{"formula": "In2NSb", "sg": "R3m, rhombohedral", "xc": "DFT-PBEsol", "formation energy per atom [eV atom⁻¹]": 0.28}
{"formula": "Si2ZrTiO8", "sg": "Pmm2, orthorhombic", "xc": "vdW-DF-cx", "formation energy per atom [eV atom⁻¹]": -3.08}